{"formula": "hexagonal Ti", "sg": "P6_3/mmc", "case": "S–vacancy complex, vacancies in equilibrium, under 1 bar each of H2S and H2, if no compound forms", "xc": "PBEsol on rescaled r2SCAN geometries", "remark": "not checked against measurements; beyond the dilute limit, so only a formal value", "base-10 logarithm of the solid solubility of sulfur at 100 °C in atoms per matrix atom": 15.7, "base-10 logarithm of the solid solubility of sulfur at 400 °C in atoms per matrix atom": 7.9, "base-10 logarithm of the solid solubility of sulfur at 800 °C in atoms per matrix atom": 4.5}
{"formula": "cubic W", "sg": "Pm-3n", "case": "S–vacancy complex, the lowest of the inequivalent W sites, vacancies in equilibrium, under 1 bar each of H2S and H2, if no compound forms", "xc": "r2SCAN+rVV10 on rescaled r2SCAN geometries", "remark": "not checked against measurements", "base-10 logarithm of the solid solubility of sulfur at 100 °C in atoms per matrix atom": -31.0, "base-10 logarithm of the solid solubility of sulfur at 400 °C in atoms per matrix atom": -18.0, "base-10 logarithm of the solid solubility of sulfur at 800 °C in atoms per matrix atom": -11.9}